compound	case	method	remark	result
bulkward diffusion of N at C54-phase TiSi$_2$(131) (Si/Ti termination)	lattice labelled with a < b < c, θ = 1.4 N atoms nm⁻², penetration from the preferred surface site to the preferred site no more than 2.15 Å deep	RPBE + harmonic transition-state theory on rescaled rev-vdW-DF2 geometries and vibrations	not checked against measurements	common logarithm of the first-order rate constant (s⁻¹) at 200 °C -2.7; common logarithm of the first-order rate constant (s⁻¹) at 300 °C 0.2; common logarithm of the first-order rate constant (s⁻¹) at 400 °C 2.2
Si$_{52}$N$_{56}$H$_{16}$ model of Si-rich a-SiN:H with 13% hydrogen content	reaction Si-Si + H2 → Si-H + H-Si of one molecule with one Si-Si bond, one 2.6 Å bond screened for low saddle-point energy, nearest neighbours 2 N plus 2 Si for the attacked Si and 1 N plus 3 Si for the leaving Si, whose remaining bonds lie 109°, 112° and 126° from this one	transition-state theory on r2SCAN+rVV10	not checked against measurements; the glass is a bond-switching model; other bonds change too; may be several orders of magnitude too high; no tunnelling or back reaction	common logarithm of the rate constant in s⁻¹ at T = 25 °C, given a molecule neighboring the bond -13.8; reaction rate per bond at 25 °C in equilibrium with a gas reservoir at 1 bar (log10 of the value in s⁻¹) -16.9
near-surface diffusion of atomic N into the W(100) slab	N at 1.2 at./nm², from its strongest binding site on the surface to its strongest within 2.15 Å below it	r2SCAN+rVV10 + harmonic transition-state theory on rescaled rev-vdW-DF2 geometries and vibrations	the same calculation in rev-vdW-DF2 missed its lab check	common logarithm of the first-order rate constant (s⁻¹) at 200 °C -38.3; common logarithm of the first-order rate constant (s⁻¹) at 300 °C -29.4; common logarithm of the first-order rate constant (s⁻¹) at 400 °C -23.1
C out-diffusion at the Si/Ti-terminated TiSi(210) surface	axes b < c < a, 1.0 C atoms/nm², from its most stable site 2.15 to 4.3 Å deep to that up to 2.15 Å deep	r2SCAN+rVV10 + harmonic transition-state theory on rescaled rev-vdW-DF2 geometries and vibrations	not checked against measurements	common logarithm of the first-order rate constant (s⁻¹) at 200 °C -2.7; common logarithm of the first-order rate constant (s⁻¹) at 300 °C 0.0; common logarithm of the first-order rate constant (s⁻¹) at 400 °C 2.0
N out-diffusion at the Co/Si-terminated CoSi(100) surface	subsurface (up to 2.15 Å deep) → surface, most stable site of each, for the weakest-bound N at 5.1 atoms/nm² (4/cell), others still adsorbed	BEEF-vdW + harmonic transition-state theory on rescaled rev-vdW-DF2 geometries and vibrations	not checked against measurements; magnetic, but relaxed without spin; the saddle leads to a state with a displaced host atom	common logarithm of the first-order rate constant (s⁻¹) at 200 °C 11.2; common logarithm of the first-order rate constant (s⁻¹) at 300 °C 11.6; common logarithm of the first-order rate constant (s⁻¹) at 400 °C 11.8
Al$_2$SiO$_5$ in non-crystalline form	reaction Al-O + H2 → Al-H + H-O of one molecule with one Al-O bond, single representative site, r(Al–O) = 1.87 Å, 5 O on the attacked Al, 4 Al on the leaving O, angles to the bond 84°/123°/138°	transition-state theory on r2SCAN+rVV10	not checked against measurements; a learned potential made the glass; the search is unsure in glasses with a metal; no tunnelling or back reaction	common logarithm of the rate constant in s⁻¹ at T = 400 °C, given a molecule neighboring the bond -7.1; reaction rate per bond at 400 °C in equilibrium with a gas reservoir at 1 bar (log10 of the value in s⁻¹) -15.6; common logarithm of the rate constant in s⁻¹ at T = 900 °C, given a molecule neighboring the bond 1.1; reaction rate per bond at 900 °C in equilibrium with a gas reservoir at 1 bar (log10 of the value in s⁻¹) -6.3
inward diffusion of P at the Al/Ir-terminated IrAl(110) surface	2.0 P atoms/nm², from its most stable site on the surface to that 2.15 to 4.3 Å deep	RPBE + harmonic transition-state theory on rescaled rev-vdW-DF2 geometries and vibrations	not checked against measurements; a whole plane shifted sideways, so it may depend on the slab's size; a lower route may have been missed; rough, as the saddle is mainly a motion of other atoms; the saddle leads to a state with a displaced host atom	common logarithm of the first-order rate constant (s⁻¹) at 200 °C -50.9; common logarithm of the first-order rate constant (s⁻¹) at 300 °C -39.8; common logarithm of the first-order rate constant (s⁻¹) at 400 °C -32.0
outward diffusion of N at the Si-terminated MnP-type RhSi(011) surface	axes b < a < c, the most weakly bound atom of an adsorbed layer of 5.1 N atoms/nm² (4 per cell), with the others left on the surface, from its most stable site up to 2.15 Å deep to that on the surface	rev-vdW-DF2 + harmonic transition-state theory	not checked against measurements; the saddle leads to a state with another adatom moved	common logarithm of the first-order rate constant (s⁻¹) at 200 °C 1.3; common logarithm of the first-order rate constant (s⁻¹) at 300 °C 3.4; common logarithm of the first-order rate constant (s⁻¹) at 400 °C 4.8